Simulation summary

GGA-PBEsol run on GeSe2 (germanium diselenide) (space group Fdd2), Ge-site Rh (RhGe) (site 2 of 2), 1/12 substitution finished: ΔE_sub = 0.8 eV
GGA-PBEsol run on PdCu5Zn6 (space group C2/m), In substituting for Zn (next to 6 Cu, 2 Pd and 4 Zn), 1 in 18 finished: ΔE_sub = 0.4 eV
PET-MAD-S 1.6 (machine-learned potential) run on CdHgSe2 (space group I-42d), Se-site As (AsSe), 1/16 substitution finished: ΔE_sub = 1.4 eV
HSE run on InGa7P8 (space group R3m), P-site C (CP) (site 3 of 8), 1/24 substitution finished: ΔE_sub = 3.4 eV
GGA-PBEsol run on InGa3PSb3 (space group P1), Sb-site As (AsSb) (next to 3 Ga and 1 In), 1/12 substitution finished: ΔE_sub = -0.4 eV
PET-MAD-S 1.6 (machine-learned potential) run on RaSrHfSnO6 (space group F-43m), Ra-site Ba (BaRa), 1/4 substitution finished: ΔE_sub = -0.3 eV
r²SCAN+SOC run on La5SiTe4 (space group I4/m), La-site Ba (BaLa) (next to 2 Si and 4 Te), 1/20 substitution (remark: doubtful: it includes the strain energy of another functional's geometry) finished: ΔE_sub = 0.2 eV
r²SCAN run on Li3SrNb4O12 (space group Im-3), O-site S (SO), 1/24 substitution finished: ΔE_sub = 4.1 eV
vdW-DF2 run on HfMnIr2 (space group Fm-3m), Ir-site Rh (RhIr), 1/16 substitution (remark: doubtful: it includes the strain energy of another functional's geometry) finished: ΔE_sub = -0.1 eV
HSE06+D3(BJ) run on Pt4SSe7 (space group P3m1), Pt-site Sb (SbPt) (site 4 of 4), 1/12 substitution (remark: doubtful: it relaxed to a cell whose proportions differ from the given one's by over 8%) finished: ΔE_sub = 1.3 eV
MACE-MPA-0 (machine-learned potential) run on Sr2HfTiO6 (space group C2/m), Ti-site Sc (ScTi), 1/4 substitution finished: ΔE_sub = 0.8 eV
r²SCAN run on Heusler TiCu2Al, Al-site Mg (MgAl), 1/8 substitution finished: ΔE_sub = 0.9 eV
GGA-PBEsol run on LiLa2AuO2Te2 (space group P-4m2), F substituting for O (site 2 of 2), 1 in 8 finished: ΔE_sub = 0.7 eV
PET-MAD-S 1.6 (machine-learned potential) run on In4Ga3AlSb8 (space group Pm), Ga-site Zn (ZnGa) (site 1 of 3), 1/6 substitution finished: ΔE_sub = 0.2 eV
r²SCAN+SOC run on Au3Cu (space group Pm-3m), Be substituting for Au, 1 in 24 finished: ΔE_sub = 0.3 eV
rVV10 run on TiSn2S2Se4 (space group P-3m1), Ti-site Zr (ZrTi), 1/4 substitution finished: ΔE_sub = -0.9 eV
r²SCAN run on Zr2Ti2VN5 (space group R-3m), Zr-site Sn (Sn_Zr), 1/8 substitution (remark: doubtful: the cells may differ in a second way, such as a distortion that only some of them made, so their differences needn't come from the stated change) finished: ΔE_sub = 6.5 eV
DFT-LDA run on 2H-tungsten telluride, Te-site Cl (ClTe), 1/16 substitution (remark: doubtful: it includes the strain energy of another functional's geometry) finished: ΔE_sub = -0.3 eV
r²SCAN run on SrPdP (space group I4_1md), P-site B (BP), 1/10 substitution finished: ΔE_sub = 2.7 eV
PET-OMAD-S (machine-learned potential) run on GaAl5As3Sb3 (space group Pmm2), Se substituting for Sb (site 1 of 3), 1 in 6 finished: ΔE_sub = -0.8 eV
PET-OMat-S (machine-learned potential) run on Zr3GeO8 (space group I-42m), Ge-site P (PGe), 1/4 substitution finished: ΔE_sub = -1.4 eV
r²SCAN run on Cu2ZnSnSe4 (CZTSe) (space group I-42m), Se-site O (OSe), 1/16 substitution finished: ΔE_sub = -0.4 eV
GGA-PBEsol run on Ta2Co (space group I4/mcm), Ta-site Zr (ZrTa), 1/16 substitution finished: ΔE_sub = 0.2 eV
MACE-MPA-0 (machine-learned potential) run on Pt2Al (space group Pnma), Al-site Cd (CdAl), 1/8 substitution finished: ΔE_sub = 2.3 eV